Calculated properties

RbK2NbO4 (space group I-42m), (100) surface, 11.8 Å film / SevenNet-l3i5 (machine-learned potential) / specific surface energy 0.34 J/m^2
Nb5VW4 (space group P4/mmm), (101) surface, 9.4 Å film / HSE06 (remark: doubtful: it includes the strain energy of another functional's geometry) / specific surface energy 3.34 J/m^2
AsSn₃Te₂ (space group C2/m, #12), (001) facet, d_slab = 19.7 Å / PBEsol / specific surface energy 0.28 J/m^2
Ga₃RhSc₄ (space group P4/mmm, #123), (110) facet, d_slab = 4.7 Å / HSE06 (remark: doubtful: it includes the strain energy of another functional's geometry) / specific surface energy 1.35 J/m^2
Co₂Ni (space group I4₁/amd, #141), (001) facet, d_slab = 20.7 Å / PBEsol / specific surface energy 2.83 J/m^2
PdAuSb2 (space group P-3m1), (10-10) surface, 11.1 Å film / LDA+SOC / specific surface energy 0.76 J/m^2
GeO₄Ra₂ (space group I4/mmm, #139), (001) facet, d_slab = 6.7 Å / r2SCAN+D3(BJ) / specific surface energy 0.42 J/m^2
Ru₄ScSn₃ (space group I4/mmm, #139), (100) facet, d_slab = 6.7 Å / HSE06 (remark: doubtful: it includes the strain energy of another functional's geometry) / specific surface energy 1.81 J/m^2
CdHg₂S₃ (space group Cc, #9), (010) facet, d_slab = 18.6 Å / PBEsol / specific surface energy 0.33 J/m^2
BaGaAl (space group P-6m2), (11-20) surface, 17.7 Å film / SCAN+rVV10 (remark: doubtful: it includes the strain energy of another functional's geometry) / specific surface energy 0.97 J/m^2
Ga₂Ir₂MgSc (space group P-3m1, #164), (11-20) facet, d_slab = 4.3 Å / r2SCAN / specific surface energy 1.62 J/m^2
YHfPt4Ga2 (space group P-6m2), (11-20) surface, 8.6 Å film / r2SCAN / specific surface energy 1.63 J/m^2